DFT results

Task: estimate the r²SCAN+SOC result for neutral antisite Mo on the Pt sublattice in Mo-Pt-Al compound Mo₆PtAl (P4̄m2) (32 atoms per supercell, pure elements as reference) (remark: doubtful: it includes the strain energy of another functional's geometry).
Answer: defect formation enthalpy ΔH_f 0.82 eV

Q: What does PBEsol give for a neutral S vacancy in pyrite cobalt disulfide (Co-rich case, periodic cell with 24 atoms)?
A: The defect formation enthalpy ΔH_f is 0.73 eV.

Task: estimate the rMS-RPBEl result for a neutral Hf vacancy in HfTaVC₂ (hafnium tantalum vanadium carbide) (R3m) (35 atoms per supercell, pure elements as reference) (remark: doubtful: it includes the strain energy of another functional's geometry).
Answer: defect formation enthalpy ΔH_f 5.12 eV

Task: estimate the PBEsol result for neutral antisite Bi on the Sn sublattice in In-Sn-Bi compound In₉Sn₂Bi (P4/mmm) (24 atoms per supercell, pure elements as reference).
Answer: defect formation enthalpy ΔH_f 0.07 eV

Q: What does r2SCAN give for a neutral Ge-on-Pd antisite in Sc2Pd2Ge3 (P21/m) (28-atom cell, from the pure elements)?
A: The defect formation enthalpy ΔH_f is 1.98 eV.

Task: estimate the SevenNet-l3i5 (machine-learned potential) result for a neutral Te vacancy (site 2 of 4) in Hf₂ZrSe₂Te₄ (P3m1) (36 atoms per supercell, pure elements as reference) (remark: doubtful: it includes the strain energy of another functional's geometry).
Answer: defect formation enthalpy ΔH_f 2.37 eV

Q: What does r²SCAN+SOC give for neutral antisite Zr on the Sc sublattice in Sc₆ZrS₈ (scandium zirconium sulfide) (Fm3̄m) (30 atoms per supercell, pure elements as reference) (remark: doubtful: it includes the strain energy of another functional's geometry)?
A: The defect formation enthalpy ΔH_f is 1.03 eV.

Task: estimate the PBEsol result for a neutral Nb vacancy in TiNbCAs (P63mc) (32-atom cell, from the pure elements).
Answer: defect formation enthalpy ΔH_f 4.83 eV

Task: estimate the r²SCAN+rVV10 result for a neutral In vacancy (site 3 of 4) in ordered InTe₀.₅Se₀.₅ (P3m1) (32 atoms per supercell, pure elements as reference) (remark: doubtful: it includes the strain energy of another functional's geometry).
Answer: defect formation enthalpy ΔH_f 2.30 eV

Task: estimate the MACE-MPA-0 (machine-learned potential) result for neutral antisite Cu on the Sc sublattice (10-fold site) in Sc-Cu-Ga compound Sc₂CuGa₂ (C2/m) (30 atoms per supercell, pure elements as reference).
Answer: defect formation enthalpy ΔH_f 1.71 eV

Task: estimate the MACE-MPA-0 (machine-learned potential) result for a neutral Sc vacancy (site 2 of 2) in Sc₃In₂GaN₆ (scandium indium gallium nitride) (P3̄m1) (36 atoms per supercell, pure elements as reference).
Answer: defect formation enthalpy ΔH_f 6.49 eV

Task: estimate the HSE06 result for neutral antisite Ag on the Sn sublattice in Ag₂SnSiTe₄ (Fmm2) (32 atoms per supercell, pure elements as reference) (remark: doubtful: it includes the strain energy of another functional's geometry).
Answer: defect formation enthalpy ΔH_f 0.32 eV

Q: What does PET-OMat-S (machine-learned potential) give for a neutral Cs interstitial in Cs2SnCl6 (P-3m1) (27-atom cell, from the pure elements)?
A: The defect formation enthalpy ΔH_f is -1.30 eV.

Q: What does PET-OMat-S (machine-learned potential) give for a neutral Al vacancy in V4AuAlC2 (P-6m2) (32-atom cell, from the pure elements)?
A: The defect formation enthalpy ΔH_f is 2.79 eV.

Q: What does rVV10 give for neutral interstitial C in CuN₃C₃H₄Cl (P1̄) (24 atoms per supercell, pure elements as reference)?
A: The defect formation enthalpy ΔH_f is 3.33 eV.

Task: estimate the MACE-MPA-0 (machine-learned potential) result for a neutral Ni vacancy (site 2 of 3) in V-Ni compound VNi₇ (P6̄m2) (Ni-rich case, periodic cell with 24 atoms).
Answer: defect formation enthalpy ΔH_f 1.56 eV

Task: estimate the r2SCAN result for neutral antisite Al on the Au sublattice (site 3 of 3) in Ba₂Au₄AlGe₃ (barium gold aluminum germanide) (P4̄m2) (30 atoms per supercell, pure elements as reference).
Answer: defect formation enthalpy ΔH_f 0.69 eV

Q: What does r²SCAN+D3(BJ)-ATM give for a neutral As vacancy (site 1 of 2) in Sc₄As₃Se (Cmmm) (32 atoms per supercell, pure elements as reference) (remark: doubtful: it includes the strain energy of another functional's geometry)?
A: The defect formation enthalpy ΔH_f is 4.09 eV.

Q: What does PBEsol+D3(BJ) give for a neutral La interstitial in La2H2Cl3I (P3m1) (32-atom cell, from the pure elements) (remark: doubtful: it includes the strain energy of another functional's geometry)?
A: The defect formation enthalpy ΔH_f is 1.35 eV.

Q: What does PET-OMat-S (machine-learned potential) give for a neutral Mg vacancy (11-fold site) in SrMg6Zn4 (P-6m2) (33-atom cell, from the pure elements)?
A: The defect formation enthalpy ΔH_f is 1.08 eV.

Q: What does r2SCAN give for a neutral Cu vacancy in HfTiNi₂Cu₂Ga₂ (P4̄m2) (32 atoms per supercell, pure elements as reference)?
A: The defect formation enthalpy ΔH_f is 0.07 eV.

Q: What does MACE-MPA-0 (machine-learned potential) give for a neutral Te vacancy (next to 3 Cd and 1 Mg) in MgCd2HgTe4 (Pm) (32-atom cell, from the pure elements)?
A: The defect formation enthalpy ΔH_f is 2.76 eV.

Task: estimate the mBEEF result for a neutral W vacancy in VWMoRu (F-43m) (32-atom cell, from the pure elements) (remark: doubtful: it includes the strain energy of another functional's geometry).
Answer: defect formation enthalpy ΔH_f 1.71 eV

Q: What does PBEsol give for a neutral Sn interstitial in La3IrPd2Sn3 (P-62m) (27-atom cell, from the pure elements)?
A: The defect formation enthalpy ΔH_f is 2.52 eV.

Q: What does SevenNet-0 (machine-learned potential) give for a neutral P vacancy in B6PAs3Sb2 (P3m1) (48-atom cell, from the pure elements) (remark: doubtful: the cell, or its vacuum, may be too small for this result)?
A: The defect formation enthalpy ΔH_f is 2.85 eV.

Task: estimate the HSE06 result for neutral antisite vanadium on the Te sublattice (next to 3 Mn) in a sheet of VMn₃Te₈ (vanadium manganese telluride) (36 atoms per supercell, pure elements as reference) (remark: doubtful: it includes the strain energy of another functional's geometry).
Answer: defect formation enthalpy ΔH_f 0.77 eV

Task: estimate the PBEsol result for neutral antisite Co on the Nb sublattice in Heusler NbCo₂Al (Fm3̄m) (32 atoms per supercell, pure elements as reference).
Answer: defect formation enthalpy ΔH_f 1.43 eV

Task: estimate the PBEsol result for a neutral Ti vacancy in TiNb₃C₂N₂ (R3m) (32 atoms per supercell, pure elements as reference).
Answer: defect formation enthalpy ΔH_f 5.19 eV

Task: estimate the SG4 result for a neutral Y-on-Sn antisite in YRh2Sn (P4/mmm) (32-atom cell, from the pure elements) (remark: doubtful: it includes the strain energy of another functional's geometry).
Answer: defect formation enthalpy ΔH_f -0.10 eV

Q: What does SevenNet-0 (machine-learned potential) give for neutral interstitial Lu in Lu₂O₂Se (lutetium oxyselenide) (P6₃/mmc) (30 atoms per supercell, pure elements as reference)?
A: The defect formation enthalpy ΔH_f is 3.20 eV.

Task: estimate the r2SCAN result for neutral antisite Pt on the Cu sublattice (next to 8 Cu, 3 Ni and 1 Pt) in Pt-Ni-Cu compound PtNiCu₆ (C2/m) (32 atoms per supercell, pure elements as reference).
Answer: defect formation enthalpy ΔH_f -0.29 eV

Task: estimate the LDA result for a neutral Ge-on-Ti antisite in TiGe3O8 (P2/m) (48-atom cell, from the pure elements) (remark: doubtful: it includes the strain energy of another functional's geometry).
Answer: defect formation enthalpy ΔH_f 4.36 eV